Simulation summary

## Au3Mg4 (I4/mmm), +1.2% biaxial strain in the (110) plane
HSE06 results
density of states N(E) averaged over approximately EF ± 0.2 eV: 0.272 states/eV per atom
strain energy Es: 2.550 meV atom⁻¹
average of the two in-plane principal stresses (tension taken as positive): 1.663 GPa

## monoclinic AuAsSe (P2₁/m), under an applied pressure of 1.5 GPa
PBEsol results
volume per atom: 19.7 A^3/atom